Simulation summary

ordered CdS0.8Se0.2 (space group Cm) by GGA-PBEsol -> E_f -0.60 eV/atom
Ga3AlP2As2 (space group I212121) by GGA-PBEsol -> E_f -0.38 eV/atom
Cs4BiVCl12 (space group P-3m1) by LDA (remark: doubtful: it includes the strain energy of another functional's geometry) -> E_f -1.64 eV/atom
CoNiCu (space group P3m1) by GGA-PBEsol -> E_f 0.06 eV/atom